DFT results

According to PBEsol on r2SCAN geometries, W migration by the vacancy mechanism in Au [Fm-3m] (on Au's site, paired with a vacancy of Au) has a magnetic moment of W (in the lowest state) of 0 μB.